Calculated properties

* Eu4Zn7CuGa8 in I-42m: HSE06 hybrid DFT (remark: not the ground state; doubtful: it includes the strain energy of another functional's geometry) ΔE_mix vs. P4/nmm EuCu2Ga2 and P4/nmm EuZn2Ga2 4.569 meV atom⁻¹